Simulation summary

- alpha-cristobalite SiO2 (101) surface carrying 4.9 × 10¹⁴ single silanols/cm², band of the O-C stretch of CH3 bonded to O (the 2nd highest in wavenumber of 3 such; one mode per cell) at the reacting site after the step O-H* + Hf(OMe)4 → O-Hf(OMe)3* + MeOH, 1.6 nm² supercell: GGA-PBEsol (remark: the product may have lower forms) mean length of the stretching bonds 1.413 Å
- otherwise H-saturated Si(110) surface, band of the Si-H stretch of SiH bonded to three Si (2 modes per cell) at the reacting site before the step Si2H6(g) → SiH3* + SiH3* (at two bonded surface atoms (bare Ge and bare Ge)), 1.3 nm² supercell: GGA-PBEsol mean length of the stretching bonds 1.510 Å